Sc3Te2S2 (space group C2/m) by r²SCAN+rVV10, from the Fermi surface => mean plasma frequency 2.85 eV
cubic B1 Nb2 Ru6 (space group Fm-3m, No. 225) by r²SCAN+rVV10, from the Fermi surface => mean plasma frequency 4.93 eV
cubic Bi2 Pd3 S2 (space group I2$_1$3, No. 199) by r²SCAN+rVV10, from the Fermi surface => mean plasma frequency 3.44 eV
Hf3Zn5 (space group Cmcm) by r²SCAN+rVV10, from the Fermi surface => mean plasma frequency 3.42 eV
tetragonal N2 Sc1 Zr1 (space group P4/mmm, No. 123) by r²SCAN, from the Fermi surface => mean plasma frequency 6.53 eV
trigonal Al2 Si2 Y1 (space group P-3m1, No. 164) by r²SCAN, from the Fermi surface => mean plasma frequency 4.78 eV
rhombohedral Hf1 N4 Sc4 (space group R-3m, No. 166) by r²SCAN, from the Fermi surface => mean plasma frequency 3.58 eV
orthorhombic As1 K2 Pt1 (space group Cmcm, No. 63) by r²SCAN, from the Fermi surface => mean plasma frequency 2.13 eV
κ-Hf$_9$Mo$_4$B by r²SCAN+rVV10, from the Fermi surface => mean plasma frequency 1.94 eV
cubic Pt2 Sr1 (space group Fd-3m, No. 227) by r²SCAN, from the Fermi surface => mean plasma frequency 4.44 eV
orthorhombic N1 Pt1 Ti2 (space group Cmcm, No. 63) by r²SCAN, from the Fermi surface => mean plasma frequency 3.65 eV
K3SrNb4O12 (space group Im-3m) by r²SCAN, from the Fermi surface => mean plasma frequency 2.94 eV
hexagonal La1 Rh6 Si4 (space group P-6m2, No. 187) by r²SCAN, from the Fermi surface => mean plasma frequency 3.43 eV
ZrTi3N4 (space group Cmmm) by r²SCAN, from the Fermi surface => mean plasma frequency 7.10 eV
hexagonal Nb3 S4 (space group P6$_3$/m, No. 176) by r²SCAN, from the Fermi surface => mean plasma frequency 1.72 eV
orthorhombic B2 Os1 W1 (space group Amm2, No. 38) by r²SCAN, from the Fermi surface => mean plasma frequency 6.35 eV